When orthorhombic PtSi is calculated with r2SCAN, the shear modulus is 76 GPa and the Young's modulus is 202 GPa.
We ran r2SCAN on Nb4 O12 Sr3 [Im-3, cubic] and found that its computed band gap is 0.00 eV.
We ran r2SCAN on a boron interstitial defect in Hf1 O4 Zr1 [P2_1/c, monoclinic] and found that its binding energy of one added B atom is -4.73 eV, its volume that one added B atom takes up is 6.0 Å³ and its change of the cell's net moment with one B atom added is 1 μB.
We ran the study of adsorption in HSE06 (starting from r2SCAN's structures) on the (1 1 1) Ga2 Zn1 Zr1 surface [P4/mmm, tetragonal] and found that its adsorption energy of H by HSE06 is -0.387 eV.
We ran r2SCAN on As1 Be2 Ge2 P3 [C2, monoclinic] and found that its shear modulus is 68 GPa and its Young's modulus is 161 GPa.
When the (0 1 0) Al5 Ir6 Zn1 surface [Cmmm, orthorhombic] is calculated with RPBE (remark: on the IrAl side of (010), next to Ir), the barrier to splitting gaseous CH4 in RPBE is 0.98 eV, the transition-state energy for splitting CH4 in RPBE is 0.98 eV and the energy of CH4's fragments side by side in RPBE is 0.58 eV.
We ran PBEsol on Al3 N4 Ti1 [Pm-3m, cubic] and found that its volume is 8.6 Å³ per atom.
When O6 Sr1 Te1 Zr1 [P312, trigonal] is calculated with r2SCAN (remark: without LO-TO splitting), the top optical phonon is 688 cm⁻¹.